Simulation summary

Task: estimate the GGA-PBE result for the (110) surface of Pt (space group Fm-3m) (4.2 Å film).
Answer: DOS near E_F (about ±0.2 eV) 2.687 states/eV per atom

Q: What does PW91 give for HfCo2Si2(100) (space group I4/mmm) (3.7-Å-thick slab)?
A: The DOS near E_F (about ±0.2 eV) is 0.872 states/eV per atom.

Task: estimate the GGA-PBE result for Fe2Co (space group Fmmm).
Answer: DOS near E_F (about ±0.2 eV) 0.664 states/eV per atom, average band velocity magnitude at E_F 3.873 10⁵ m/s, spin polarization near the Fermi level -41.34 % and maximum site-projected spin moment 2.534 Bohr magnetons

Task: estimate the GGA-PBEsol result for omega-phase Zr.
Answer: DOS near E_F (about ±0.2 eV) 1.007 states/eV per atom and average band velocity magnitude at E_F 3.366 10⁵ m/s